Simulation summary

Formula	Symmetry	Case	Functional	Remark	Result
In2SeS	#164	-	r2SCAN+D4	doubtful: it includes the strain energy of another functional's geometry	formation energy -0.7 eV atom⁻¹
TiMoCoAu	P4mm	-	PBE	-	min. optical phonon freq. at Γ (imag. as negative) 112.7 cm⁻¹
ditantalum pentoxide	#55	neutral V(O) (site 2 of 3), 28-atom supercell, O-rich conditions	SCAN	doubtful: it includes the strain energy of another functional's geometry	E_f 6.5 eV
hafnium zirconium nitride (HfZrN2)	#164	Sc(Zr), 1 of 8 replaced	LDA	-	N(E) within ~0.4 eV of EF 0.250 states/eV per atom